DFT results

## freestanding (110)-oriented tetragonal HfO<sub>2</sub> (P42/nmc) thin film with a thickness of 4 cation layers, indexed using lattice constants 3.6 × 3.6 × 5.2 Å, uncoated, symmetry-restricted variable-cell relaxation in plane, as-cut area basis
r²SCAN+rVV10 results
remark: not checked against measurements; keeps its phase only while its symmetry is held
average net cation charge from Bader analysis in cation layer 1 from the surface, mean of both surfaces: 2.59 e
average net cation charge from Bader analysis in cation layer 2 from the surface, mean of both surfaces: 2.66 e

## m-ZrO<sub>2</sub> (001) slab in vacuum (P21/c, 6 cation layers), adsorbate density 1 HF/27 Å² on each face
r²SCAN+rVV10 results
remark: not checked against measurements
average net cation charge from Bader analysis in cation layer 1 from the surface, mean of both surfaces: 2.67 e
average net cation charge from Bader analysis in cation layer 2 from the surface, mean of both surfaces: 2.67 e
average net cation charge from Bader analysis in cation layer 3 from the surface, mean of both surfaces: 2.67 e

## 6-cation-layer unsupported (112) slab of anatase TiO<sub>2</sub> (space group I41/amd), adsorbate density 3 H<sub>2</sub>O/29 Å² on each face
r²SCAN+rVV10 results
remark: not checked against measurements
average net cation charge from Bader analysis in cation layer 1 from the surface, mean of both surfaces: 2.32 e
average net cation charge from Bader analysis in cation layer 2 from the surface, mean of both surfaces: 2.36 e
average net cation charge from Bader analysis in cation layer 3 from the surface, mean of both surfaces: 2.36 e

## substrate-free Hf<sub>0.5</sub>Zr<sub>0.5</sub>O<sub>2</sub> film with a thickness of 12 cation layers, cut parallel to the (100) plane of the polar Pca21 crystal, polar axis along c, alternating Hf and Zr planes, clean surfaces
r²SCAN+rVV10 results
remark: not checked against measurements
mean cation q<sub>Bader</sub> (cation layer 1 from the +P face): 2.59 e
mean cation q<sub>Bader</sub> (cation layer 2 from the +P face): 2.66 e
mean cation q<sub>Bader</sub> (cation layer 3 from the +P face): 2.67 e
mean cation q<sub>Bader</sub> (cation layer 4 from the +P face): 2.67 e
mean cation q<sub>Bader</sub> (cation layer 5 from the +P face): 2.67 e
mean cation q<sub>Bader</sub> (cation layer 6 from the +P face): 2.67 e